{"formula": "diamond-cubic germanium", "case": "S-In pair (S_Ge–In_Ge), at the measured lattice, charge +1, atom: Ge with 3 Ge at 2.45 to 2.47 Å and 1 S at 2.47 Å, 2.5 Å from the defect", "xc": "r2SCAN ΔSCF", "remark": "such values missed their lab check; one k-point can split like atoms by about 0.3 eV; less sure, as charge may have moved towards the hole", "Ge 2p XPS chemical shift relative to the defect-free host [eV]": 0.83, "final-state term of the Ge 2p CLS (referenced to the defect-free bulk) [eV]": -0.02}
{"formula": "amorphous oxide of In and Zn in the atomic ratio 5:1", "case": "O atom (neighbours Zn at 1.95 Å (which has 5 O), Zn at 2.04 Å (5 O), In at 2.18 Å (5 O), In at 2.24 Å (6 O)), quench 5, defect-free, rearranged to lower energy, 1 eV broadening, energies calibrated to expt. ZnO peak", "xc": "r2SCAN with half a core hole", "remark": "such values missed their lab check; a learned potential made the glass", "oxygen K-edge photoabsorption onset (defined by σ reaching 0.25 Mb) [eV]": 532.10, "O K-edge XAS centroid (528–548 eV) [eV]": 538.47, "energy of the 1st of 3 peaks in the oxygen K-edge X-ray absorption spectrum [eV]": 534.8, "photon energy of O K-edge absorption peak 2 of 3 [eV]": 536.8, "O K-edge absorption peak energy (3rd of 3 peaks) [eV]": 545.7}
{"formula": "W(110) (clean surface)", "case": "surface W atom (bonded to 10 W, and to 2 C and Ru of the adsorbate; 0.1 Å above the adsorbate-free surface's top heavy atom) beside intact adsorbed RuCp2, coverage 0.88 × 10¹⁴ cm⁻²", "xc": "RPBE ΔSCF on r2SCAN+rVV10 geometries", "remark": "its lab check passed, but had no case like this; partly dissociated, with a bond stretched by over 18%", "W 4f7/2 binding energy shift relative to the substrate peak [eV]": -0.01}
{"formula": "aqueous [Cu(NH2OH)3(H2O)3]²⁺", "case": "octahedral, doublet, ligand bound by 1 O on N and 2 amine N, protonated at O on N ×2 and amine N; ligand, in any protonation state: hydroxylamine", "xc": "B3LYP-D4/C-PCM with no outer waters", "O–H bond length for the most positively charged H [Å]": 0.972, "zero-point energy [kJ mol⁻¹]": 536.4, "coordination number of the Cu center": 6}